Calculated properties

optB88-vdW gives SnPtS₄ [P2/m] a lowest zone-centre optic mode frequency (negative when imaginary) of 99.44 1/cm.

r2SCAN gives Mg₂SnSiN₄ [I-4] (under biaxial strain of -4.5% in the (001) plane) a lowest zone-centre optic mode frequency (negative when imaginary) of 219.6 1/cm, an ε∞ (isotropic average) of 4.784, a long-wavelength refractive index n∞ averaged over polarisation directions of 2.187 and an optical anisotropy Δn (ne − no) of 0.092.